Calculated properties

r²SCAN gives Zn<sub>2</sub>Au<sub>2</sub>Mg<sub>2</sub>Ca (R-3m, No. 166) a plasma frequency of 6.15 eV, an RMS Fermi velocity of 8.41 ×10⁵ m/s, a ρ<sub>0</sub> × λ of 11.8 ×10⁻¹⁶ Ω m², a lowest Drude plasma frequency of 4.66 eV, a maximum plasma frequency of 6.78 eV and a product of resistivity and electron mean free path along the most favourable axis of 10.0 ×10⁻¹⁶ Ω m².
r²SCAN gives Ni<sub>7</sub>SiAs<sub>2</sub>P<sub>2</sub> (I4/mmm, No. 139) a plasma frequency of 4.25 eV, an RMS Fermi velocity of 5.08 ×10⁵ m/s, a ρ<sub>0</sub> × λ of 15.2 ×10⁻¹⁶ Ω m², a lowest Drude plasma frequency of 1.12 eV, a maximum plasma frequency of 5.15 eV and a product of resistivity and electron mean free path along the most favourable axis of 10.5 ×10⁻¹⁶ Ω m².
r²SCAN gives Pt<sub>5</sub>NiV<sub>4</sub> (P4/mmm, No. 123) a plasma frequency of 4.01 eV, an RMS Fermi velocity of 3.45 ×10⁵ m/s, a ρ<sub>0</sub> × λ of 11.6 ×10⁻¹⁶ Ω m², a lowest Drude plasma frequency of 2.84 eV, a maximum plasma frequency of 4.48 eV and a product of resistivity and electron mean free path along the most favourable axis of 9.33 ×10⁻¹⁶ Ω m².
r²SCAN gives Ir<sub>4</sub>La<sub>3</sub>Ge<sub>4</sub> (Immm, No. 71) a plasma frequency of 2.81 eV, an RMS Fermi velocity of 3.61 ×10⁵ m/s, a ρ<sub>0</sub> × λ of 24.3 ×10⁻¹⁶ Ω m², a lowest Drude plasma frequency of 1.94 eV, a maximum plasma frequency of 3.38 eV and a product of resistivity and electron mean free path along the most favourable axis of 15.8 ×10⁻¹⁶ Ω m².
r²SCAN predicts that Ru<sub>2</sub>BiBa<sub>3</sub>O<sub>9</sub> (P-3m1, No. 164) has a plasma frequency of 1.62 eV, an RMS Fermi velocity of 2.77 ×10⁵ m/s, a ρ<sub>0</sub> × λ of 52.0 ×10⁻¹⁶ Ω m², a lowest Drude plasma frequency of 0.04 eV, a maximum plasma frequency of 1.99 eV and a product of resistivity and electron mean free path along the most favourable axis of 34.6 ×10⁻¹⁶ Ω m².
r²SCAN gives L12 In<sub>3</sub>Yb a plasma frequency of 5.51 eV, an RMS Fermi velocity of 8.65 ×10⁵ m/s and a ρ<sub>0</sub> × λ of 14.2 ×10⁻¹⁶ Ω m².
r²SCAN gives Ni2Ga2Si (P-3m1) a plasma frequency of 5.51 eV, an RMS Fermi velocity of 7.93 ×10⁵ m/s, a ρ<sub>0</sub> × λ of 13.4 ×10⁻¹⁶ Ω m², a lowest Drude plasma frequency of 4.40 eV, a maximum plasma frequency of 5.98 eV and a product of resistivity and electron mean free path along the most favourable axis of 11.6 ×10⁻¹⁶ Ω m².
r²SCAN predicts that Pd<sub>6</sub>AgYO<sub>8</sub> (Pm-3, No. 200) has a plasma frequency of 1.05 eV, an RMS Fermi velocity of 1.74 ×10⁵ m/s and a ρ<sub>0</sub> × λ of 84.6 ×10⁻¹⁶ Ω m².
r²SCAN predicts that BaPd2F11 (I4/mcm) has a plasma frequency of 0.71 eV, an RMS Fermi velocity of 0.63 ×10⁵ m/s, a ρ<sub>0</sub> × λ of 65.9 ×10⁻¹⁶ Ω m², a lowest Drude plasma frequency of 0.29 eV, a maximum plasma frequency of 0.85 eV and a product of resistivity and electron mean free path along the most favourable axis of 47.6 ×10⁻¹⁶ Ω m².
r²SCAN predicts that LiIrGe (P4/nmm) has a plasma frequency of 3.24 eV, an RMS Fermi velocity of 5.76 ×10⁵ m/s, a ρ<sub>0</sub> × λ of 28.9 ×10⁻¹⁶ Ω m², a lowest Drude plasma frequency of 1.76 eV, a maximum plasma frequency of 3.77 eV and a product of resistivity and electron mean free path along the most favourable axis of 22.0 ×10⁻¹⁶ Ω m².
r²SCAN predicts that PtPd<sub>5</sub>Sb<sub>2</sub> (Pbam, No. 55) has a plasma frequency of 3.93 eV, an RMS Fermi velocity of 3.34 ×10⁵ m/s, a ρ<sub>0</sub> × λ of 12.5 ×10⁻¹⁶ Ω m², a lowest Drude plasma frequency of 3.82 eV, a maximum plasma frequency of 4.14 eV and a product of resistivity and electron mean free path along the most favourable axis of 11.1 ×10⁻¹⁶ Ω m².
r²SCAN predicts that Sr3Mg2Pd4 (C2/m) has a plasma frequency of 4.06 eV, an RMS Fermi velocity of 5.85 ×10⁵ m/s, a ρ<sub>0</sub> × λ of 18.9 ×10⁻¹⁶ Ω m², a lowest Drude plasma frequency of 3.37 eV, a maximum plasma frequency of 4.36 eV and a product of resistivity and electron mean free path along the most favourable axis of 16.2 ×10⁻¹⁶ Ω m².